Cu2HgSiTeS3 (space group Cm)
functional: PET-OMAD-S (machine-learned potential)
bulk modulus K: 69 GPa

ZrMoZn4 (space group F-43m)
functional: LDA
remark: doubtful: the average over energy may be far from the value at the Fermi level itself, and can even change the other way
electronic density of states near the Fermi level (within about 0.4 eV): 0.639 states/eV per atom

PbO2 (space group Pnma)
functional: PBEsol
remark: doubtful: the average over energy may be far from the value at the Fermi level itself, and can even change the other way
electronic density of states near the Fermi level (within about 0.4 eV): 0.572 states/eV per atom

Ga8P7As (space group P3m1), Zn substituting for Ga (site 6 of 8), 1 in 24
functional: PET-OMAD-S (machine-learned potential)
substitutional energy: 0.69 eV

ZnMoO4 (space group P2/c), arsenic on the oxygen site (As_{O}) (2-fold site), 1/16 substitution
functional: BEEF-vdW
remark: doubtful: it includes the strain energy of another functional's geometry
substitutional energy: 4.94 eV

Mg3CdO4 (space group Cmmm)
functional: HISS
calculated largest energy gap near the Fermi level: 5.094 eV
calculated energy gap between occupied and unoccupied states: 5.094 eV

Mn3Zn2Ga2 (space group C2/m)
functional: PBEsol
lattice constant a: 8.999 Å
lattice parameter b: 3.498 Å
cell parameter along the c axis: 5.875 Å

Ir2Al3 (space group P-3m1)
functional: vdW-DF-cx
electronic density of states near the Fermi level (within about 0.4 eV): 0.480 states/eV per atom

Hf6ZrTi2 (space group P6/mmm)
functional: MACE-MPA-0 (machine-learned potential)
remark: without LO-TO splitting
highest-frequency Γ mode without LO–TO splitting: 182 1/cm

Nb2RuAl3 (space group P63/mmc), (10-10) surface, 8.9 Å film
functional: HSE06
calculated energy band gap: 0.00 eV

Hf2CuIn (space group I4/mmm), (100) surface, 11.0 Å slab
functional: HSE06
WF: 4.04 eV

Ti4CO5 (space group C2/m), (100) surface, 12.2 Å slab
functional: MACE-MPA-0 (machine-learned potential)
surface energy per unit area: 0.84 J/m2

La3In2Ge, (10-10) film, thickness: approx. 9 Å, indexing: ordered cell, substitution: Mg for outermost In
functional: HSE06
remark: doubtful: the run may have ended in a false, metastable or unconverged electronic or spin state
WF: 3.17 eV

CoSn8 (space group P31m), neutral interstitial tin (Sn_{i}), supercell of 27 atoms
functional: PBEsol
max. displacement of host atoms: 1.115 Å

TaSi2 (space group P3112), molybdenum on the silicon site (Mo_{Si}), 1/18 substitution
functional: r2SCAN
lattice constant a: 4.778 Å
cell parameter along the c axis: 6.650 Å
⟨dNN⟩ (dopant site, 14-fold coordination): 2.853 Å
volume change per atom: 1.371 %

Nb2Pd (space group Fmmm), (100) surface, 5.4 Å slab
functional: PBEsol
surface energy per unit area: 2.52 J/m2

SnGe5Si8 (space group Cm), neutral Ge vacancy (next to 3 Ge and 1 Si), 42-atom cell
functional: HSEsol
remark: doubtful: a hybrid seldom loses a moment, so this one has probably kept a false state from its start
total spin magnetic moment of the cell: 0.000 Bohr magnetons
maximum site-projected spin moment: 0.000 Bohr magnetons

Mg3RhPt2In3 (space group P-62m), (10-10) surface, 6.7 Å film
functional: HSE06
electronic density of states near the Fermi level (within about 0.2 eV): 0.406 states/eV per atom

RhPd7 (space group Fm-3m), copper on the rhodium site (Cu_{Rh}), 1/4 substitution
functional: PBEsol
remark: doubtful
total spin magnetic moment of the cell: 3.837 Bohr magnetons
maximum site-projected spin moment: 0.317 Bohr magnetons

Ta2Ru5Al3 (space group P-1), mercury on the aluminum site (Hg_{Al}) (site 1 of 2), 1/9 substitution
functional: vdW-DF-C09
remark: doubtful: it includes the strain energy of another functional's geometry
substitutional energy: 2.54 eV

Al8N2P4SbAs (space group Fmm2)
functional: r2SCAN
volume per atom: 18.5 Å^3/atom

BeHgS2 (space group I-42d), (110) surface, 5.8 Å slab
functional: HSE06
surface energy per unit area: 0.37 J/m2

Sc6Se2TeS3 (space group C2)
functional: r2SCAN
E_f: -1.86 eV/atom

ZrNbO4 (space group C2/m), (001) surface, 19.2 Å slab
functional: LDA
remark: doubtful: a missing or small moment may come from starting with too little spin, or none
WF: 3.02 eV